{"formula": "tetragonal BiNiO4(100) surface", "sg": "I4_1md", "case": "10.0 Å thick", "xc": "GGA-PBEsol", "magnetization M [μB/atom]": 0.1}
{"formula": "tetragonal NiPt2(001) surface", "sg": "I4_1/amd", "case": "17.1 Å thick", "xc": "MEAM (force field)", "E_surf [J/m^2]": 2.2}
{"formula": "monoclinic NbGaO4(001) surface", "sg": "P2/c", "case": "9.9 Å thick", "xc": "GGA-PBEsol", "ionization energy [eV]": 6.9}
{"formula": "cubic Ru6Hf2B", "sg": "Fm-3m", "case": "carbon substitutional on boron (C_B), 1 in every 4 substituted", "xc": "r²SCAN", "unit-cell parameter a [angstrom]": 7.992, "⟨d_NN⟩ (dopant site, 6-fold coordination) [angstrom]": 2.045, "relative change in volume per atom [%]": -0.325}
{"formula": "tetragonal CoZrSi(100) surface", "sg": "P4/nmm", "case": "5.6 Å thick", "xc": "PBEsol+DMFT", "largest screened d-shell local moment in the paramagnetic phase [μ_B]": 0.181, "maximum instantaneous local moment of a d shell [μ_B]": 1.406, "mass enhancement m*/m": 1.163}
{"formula": "monoclinic Al4RhIr2", "sg": "P2/m", "xc": "BEEF-vdW", "D(E) averaged from about 0.4 eV below to about 0.4 eV above E_F [states/eV per atom]": 0.406, "ΔE_mix vs. R-3m Ir3Al4 and R-3m Rh3Al4 [meV/atom]": 7.870}
{"formula": "MnTa2S6", "sg": "C2/m", "case": "sheet, 2 layers", "xc": "LDA", "magnetization M [μB/atom]": 0.1}
{"formula": "cubic Zn4NbTi", "sg": "F-43m", "case": "neutral zinc vacancy (V_Zn), relative to the pure elements, supercell of 24 atoms", "xc": "r²SCAN", "formation energy [eV]": 1.9}
{"formula": "monoclinic TiVLiSe4(010) surface", "sg": "Cm", "case": "3.5 Å thick", "xc": "HSE06", "ionization energy [eV]": 6.4}
{"formula": "tetragonal Ag2BeSiTe4", "sg": "I-4", "case": "gold substitutional on silver (Au_Ag) (site 1 of 2), 1 in every 16 substituted", "xc": "HSE06", "substitution energy E_sub [eV]": 0.3}
{"formula": "tetragonal PdNb(110) surface", "sg": "P4/mmm", "case": "11.8 Å thick", "xc": "PET-MAD-S 1.6 (machine-learned potential)", "E_surf [J/m^2]": 2.5}
{"formula": "monoclinic Al2Ga2NP3(010) surface", "sg": "Cm", "case": "7.3 Å thick", "xc": "HSE06", "CBM depth below vacuum [eV]": 3.7}
{"formula": "rhombohedral Co3FeSc2", "sg": "R-3m", "case": "nickel substitutional on iron (Ni_Fe), 1 in every 4 substituted", "xc": "r²SCAN", "D(E) averaged from about 0.4 eV below to about 0.4 eV above E_F [states/eV per atom]": 0.754, "spin polarization ratio near the Fermi energy [%]": -45.01, "net spin magnetisation per cell [μ_B]": 18.5, "highest spin moment of any atom [μ_B]": 2.604}
{"formula": "WMoIrAg", "case": "(001) film, about 10 Å thick (on the ordered crystal's own axes), with Ru for the outermost Mo", "xc": "GGA-PBEsol", "mean nearest-neighbor separation [angstrom]": 2.629, "geometric thickness (center to center of the outermost atoms) [angstrom]": 7.526, "substituent–host NN distance in the slab [angstrom]": 2.570}
{"formula": "tetragonal Co8Mo(001) surface", "sg": "I4/mmm", "case": "3.5 Å thick", "xc": "GGA-PBEsol", "E_surf [J/m^2]": 3.0}
{"formula": "tetragonal FeTa5(110) surface", "sg": "P4/mmm", "case": "4.5 Å thick", "xc": "HSE06", "remark": "doubtful: it includes the strain energy of another functional's geometry", "E_surf [J/m^2]": 2.7}